First-principles data

the gas-phase reaction PH2(OiPr) → PH + iPrOH by transition-state theory on CCSD(T)//PBE0-D3(BJ) (remark: not checked against measurements; the products need a change of spin) => log10 of the high-pressure rate constant in s⁻¹ (200 °C) -15.8, log10 of the high-pressure rate constant in s⁻¹ (300 °C) -10.6, log10 of the high-pressure rate constant in s⁻¹ (400 °C) -7.0
gas-phase reaction Hf(iBu)Cl3 → HfHCl3 + Me2C=CH2 by transition-state theory on r²SCAN-D4//PBE0-D3(BJ) (remark: not checked against measurements; the saddle lies below the separated products) => log10 of the high-pressure rate constant in s⁻¹ (200 °C) 1.7, log10 of the high-pressure rate constant in s⁻¹ (300 °C) 3.7, log10 of the high-pressure rate constant in s⁻¹ (400 °C) 5.2
gas-phase reaction Zn(tBu)2 → ZnH(tBu) + Me2C=CH2 by transition-state theory on PBE0-D3(BJ) (remark: not checked against measurements) => log10 of the high-pressure rate constant in s⁻¹ (200 °C) -6.5, log10 of the high-pressure rate constant in s⁻¹ (300 °C) -3.0, log10 of the high-pressure rate constant in s⁻¹ (400 °C) -0.4
gas-phase reaction GeCl3(OMe) → GeHCl3 + HCHO by transition-state theory on CCSD(T)//PBE0-D3(BJ) (remark: not checked against measurements) => log10 of the high-pressure rate constant in s⁻¹ (200 °C) -20.8, log10 of the high-pressure rate constant in s⁻¹ (300 °C) -14.9, log10 of the high-pressure rate constant in s⁻¹ (400 °C) -10.7
the gas-phase reaction Si(NEtMe)4 → Si(NHMe)(NEtMe)3 + C2H4 by transition-state theory on ωB97M(2)//PBE0-D3(BJ) (remark: not checked against measurements) => log10 of the high-pressure rate constant in s⁻¹ (200 °C) -19.0, log10 of the high-pressure rate constant in s⁻¹ (300 °C) -13.4, log10 of the high-pressure rate constant in s⁻¹ (400 °C) -9.4
gas-phase reaction Ga(NEt2)3 → GaH(NEt2)2 + EtN=CHMe by transition-state theory on r²SCAN-D4//PBE0-D3(BJ) (remark: not checked against measurements) => log10 of the high-pressure rate constant in s⁻¹ (200 °C) -3.8, log10 of the high-pressure rate constant in s⁻¹ (300 °C) -0.8, log10 of the high-pressure rate constant in s⁻¹ (400 °C) 1.3
gas-phase reaction AsH2(vinyl) → AsH + C2H4 by transition-state theory on PBE0-D3(BJ) (remark: not checked against measurements; the products need a change of spin) => log10 of the high-pressure rate constant in s⁻¹ (200 °C) -4.6, log10 of the high-pressure rate constant in s⁻¹ (300 °C) -1.5, log10 of the high-pressure rate constant in s⁻¹ (400 °C) 0.8
gas-phase reaction GaCl2(NEt2) → GaHCl2 + EtN=CHMe by transition-state theory on PBE0-D3(BJ) (remark: not checked against measurements) => log10 of the high-pressure rate constant in s⁻¹ (200 °C) -4.6, log10 of the high-pressure rate constant in s⁻¹ (300 °C) -1.4, log10 of the high-pressure rate constant in s⁻¹ (400 °C) 0.8